Q: What does r2SCAN+rVV10 shifted to the HSE06 gap give for Rb2PaBr4Cl2 [C2/m]?
A: The refractive index at long wavelengths is 1.72, the electronic permittivity is 2.96, the refractive index at 589 nm is 1.75, the birefringence at long wavelengths is 0.032, the birefringence at 589 nm is 0.036 and the Abbe number is 42.

Q: What does r2SCAN with spin–orbit coupling give for Sr₃S₂I₂ [C2/m, #12]?
A: The valence split off energy is 0.28 eV, the valence spin splitting is 0.00 meV, the valence spin splitting coefficient α is 0.00 eV Å, the conduction spin splitting is 0.00 meV and the conduction spin splitting coefficient α is 0.00 eV Å.

Task: estimate the r2SCAN meta-GGA result for KNi₂Se₃ [R3̄m, #166].
Answer: energy of formation -0.6 eV/atom

Task: estimate the r2SCAN meta-GGA result for Hf5Sn3 [P63/mcm].
Answer: reflectance (450 nm) 49 %, reflectance (550 nm) 54 %, reflectance (633 nm) 54 % and reflectance (650 nm) 52 %

Q: What does HSE06 hybrid DFT give for chlorothionite K₂Cu(SO₄)Cl₂?
A: The sizes of the largest moments within atomic spheres (Cu) is 0.70 μB.

Task: estimate the r2SCAN+rVV10 result for NaGaBr₂ [P4/mmm, #123].
Answer: volume 28 Å³/atom

Q: What does r2SCAN+rVV10 give for HgNpSnBr₆ [P312, #149]?
A: The magnetisation is 0.10 T.

Q: What does r2SCAN meta-GGA give for Ca2Ag9In [R-3m]?
A: The electrons per atom (filled shells, Ag 4d) is 9.9, the band centre from the Fermi level (filled shells, Ag 4d) is -4.95 eV, the electrons per atom (filled shells, In 5s) is 1.7, the band centre from the Fermi level (filled shells, In 5s) is -4.73 eV, the electrons per atom (filled shells, In 5p) is 2.5 and the band centre from the Fermi level (filled shells, In 5p) is -2.16 eV.

Task: estimate the r2SCAN with spin–orbit coupling result for MgMn₂Au₉ [P4/mmm, #123].
Answer: magnetic anisotropy constant 0.037 MJ/m³ and magnetic anisotropy energy 0.024 meV per magnetic atom

Q: What does r2SCAN+U+rVV10 give for Ga₂VCl₈ [C2/c, #15]?
A: The hole mass (along b) is 16 m_e.

Task: estimate the r2SCAN meta-GGA result for plutonium disulfide (PuS₂) [P4/nmm, #129].
Answer: width of hyperbolic range 0.51 eV and mean interband ε2 from 800 to 2500 nm 12

Q: What does r2SCAN meta-GGA give for parafransoletite (Ca₃Be₂(HPO₄)₂(PO₄)₂·4H₂O)?
A: The electron density of states mass is 0.52 m_e, the effective density of conduction states at 300 K is 9.3e+18 per cm³, the distance to the next conduction band is 1.47 eV, the hole mass is 23 m_e, the hole density of states mass is 16 m_e and the effective density of valence states at 300 K is 1.6e+21 per cm³.